formula & symmetry & system & method & wavenumber of the lowest-lying optical phonon at the Brillouin zone centre (negative if imaginary) [cm^-1] \\
\hline
MoO2 & No. 136 & at the lattice parameters of PbO2 & DFT (PBEsol) & -185.8 \\
Li3NbS4 & No. 215 & - & optB88-vdW & 96.38 \\